Calculated properties

K3Ag2PdCl9 (P-3m1, #164); HSE; calculated band gap: 0.00 eV
CoIr3 (P-6m2, #187); HSE; calculated band gap: 0.00 eV
Ni2PdCu3 (R-3m); r²SCAN; calculated band gap: 0.00 eV
LiNbO3 (C2/c, #15); HSE; calculated band gap: 5.17 eV [lab value: LiNbO3 (R3c): optical gap = 3.8 eV (single crystal, approximate, absorption edge at 330 nm)]
AsP2O7 (P1, #1); HSE; calculated band gap: 4.20 eV
C12H12N6O4 (P-1); r2SCAN+rVV10; calculated band gap: 3.18 eV
CaLa6Se8 (Fm-3m, #225); HSE; calculated band gap: 0.00 eV
V3W5 (P4/mmm, #123); r²SCAN; calculated band gap: 0.00 eV
BaMgRhSi (P4/nmm, #129); r²SCAN; calculated band gap: 0.00 eV
K6BaBr8 (Fm-3m, #225); r2SCAN+rVV10; calculated band gap: 5.14 eV
La3MgCo8 (R3m, #160); r²SCAN; calculated band gap: 0.00 eV
Fr3RbTe2O8 (P-3m1, #164); r²SCAN; calculated band gap: 3.57 eV
ZnCr2Se4 (Fd-3m); HSE; calculated band gap: 1.17 eV [lab value: optical gap = 1.28 eV (spinel, optical measurement)]
AgTe5 (Cmcm); HSE; calculated band gap: 0.00 eV
Zr2Pd4Pt3 (C2/m, #12); r²SCAN; calculated band gap: 0.00 eV
K3Tm3NpS8 (R-3m, #166); HSE (remark: 4f levels left out); calculated band gap: 2.98 eV
RbSr2NpO6 (P21/c); HSE; calculated band gap: 3.19 eV
Ti3Ru4Ga (Pmmm, #47); r²SCAN; calculated band gap: 0.00 eV
Na2BeSiO4 (P2_1/c, #14); HSE; calculated band gap: 6.53 eV
CaAgBi2 (P4/nmm, #129); r2SCAN+rVV10; calculated band gap: 0.00 eV
C6H5N3OS (P2_1, #4); HSE; calculated band gap: 3.50 eV
TaVRhIr (I-4m2, #119); r²SCAN; calculated band gap: 0.00 eV
Li2TlInF6 (R-3, #148); HSE; calculated band gap: 5.76 eV
Ca4N2Se (Cmcm); HSE; calculated band gap: 1.75 eV